Calculated properties

formula, system, theory, remark, E_seg at the most stable site vs. the same site type in bulk CoSi2 (negative if bound) [eV]
P substituting for Si at the Σ11 (113)[1-10] symmetric tilt grain boundary in fluorite CoSi2, 1.07 solutes per nm² of boundary, RPBE, not checked against measurements, -0.26